Simulation summary

## KAs4O6Br (space group #191)
r2SCAN+rVV10 results
remark: without LO-TO splitting
highest Γ-point phonon frequency: 810 cm-1

## sodium bismuth selenide NaBiSe2 (space group #15)
DFT (r2SCAN) results
remark: without LO-TO splitting
highest Γ-point phonon frequency: 170 cm-1

## LuAu2ScO4 (space group P2/m)
DFT (r2SCAN) results
remark: without LO-TO splitting
highest Γ-point phonon frequency: 666 cm-1

## potassium lithium niobium sulfide KLi2NbS4 (space group #121)
DFT (r2SCAN) results
remark: without LO-TO splitting
highest Γ-point phonon frequency: 428 cm-1